First-principles data

Q: What does r2SCAN ΔSCF on r2SCAN+rVV10 geometries give for a surface Cu atom (bonded to 12 Cu, and to N of the adsorbate; 1.7 Å below the adsorbate-free surface's top heavy atom) beside adsorbed atomic N on clean (100) surface of copper (coverage 0.99 per nm²)?
A: The Cu 2p3/2 core-level binding energy relative to EF (calibrated against one experimental peak) is 932.69 eV, the EB(Cu 2p3/2) − EB(substrate Cu 2p3/2) is -0.11 eV, the initial-state contribution to the Cu 2p3/2 core-level shift relative to the substrate peak is -0.13 eV and the final-state component of the Cu 2p3/2 CLS (referenced to the substrate line) is 0.02 eV.